* monoclinic Ag$_2$SiS$_3$ in P2$_1$/c, No. 14: r²SCAN enthalpy of formation -0.5 eV/atom
* Sb$_x$Bi$_{1-x}$Te (x = 0.25) in P$\bar{3}$m1, No. 164, random alloy: r2SCAN+rVV10 enthalpy of formation -0.2 eV/atom
* tetragonal Dy$_2$Mo$_2$O$_7$ in I4$_1$/a, No. 88: r2SCAN+U enthalpy of formation -3.0 eV/atom
* CoIrTe4 in P2/m, monoclinic: r2SCAN+rVV10 enthalpy of formation -0.2 eV/atom
* orthorhombic Sc$_5$TiCu$_6$ in Immm, No. 71: r²SCAN enthalpy of formation -0.2 eV/atom
* monoclinic zinc diarsenide: r²SCAN enthalpy of formation -0.2 eV/atom; vs experimental value: formation enthalpy = -10 kcal/mol (298 K)
* Ge0.738Ti0.262O2 in P42/mnm, random alloy: r²SCAN enthalpy of formation -2.2 eV/atom
* La$_x$Sr$_{1-x}$Pd$_2$Ge$_2$ (x = 0.5) in I4/mmm, No. 139, random alloy: r²SCAN enthalpy of formation -0.8 eV/atom